Computed values

[LDA] cubic perovskite SrNbO3 in Pm-3m: density of electronic states g(E) within roughly 0.4 eV on either side of the Fermi level = 0.236 states/eV per atom
[HSE06+D3] CaAgSeBr in R-3m: computed lowest direct band-gap energy E_dir = 2.643 eV